{"formula": "Zr₃N₄", "sg": "R-3m", "case": "+1.6% biaxial strain in the (0001) plane", "xc": "PBEsol", "lowest zone-center optical phonon frequency (negative if imaginary) [1/cm]": 79.81}
{"formula": "Ti3Mn", "sg": "Immm", "case": "at 3 GPa", "xc": "HSE06", "lowest zone-center optical phonon frequency (negative if imaginary) [1/cm]": 89.98}